Calculated properties

| Formula | Symmetry | Functional | Onset of the high-absorption region (α ≥ 10/μm) [eV] | R at 589 nm [%] | RI at 589 nm | Imaginary part of the refractive index at 589 nm | RI at 193 nm | Imaginary part of the refractive index at 193 nm |
|---|---|---|---|---|---|---|---|---|
| MoN₃Y | Ama2 | evGW0@r²SCAN | 3.020 | 24.00 | 2.921 | 0.000 | 2.482 | 1.721 |